Q: What does ωB97M-V/SMD//B3LYP-D4 with no outer waters give for aqueous [Ce(C6H5O2)(H2O)7]²⁺ (capped square antiprismatic, doublet, ligand bound by 1 phenolic O and 1 phenolic OH, protonated at coordinated phenolic O; ligand, in any protonation state: catecholate)?
A: The Wiberg bond order from Ce to the ligand's phenolic O is 0.62, the Wiberg bond order from Ce to the ligand's phenolic OH is 0.23, the smallest Ce–O(water) Wiberg bond index (WBI) is 0.23 and the highest Wiberg bond index (WBI) between Ce and a coordinated water molecule is 0.29.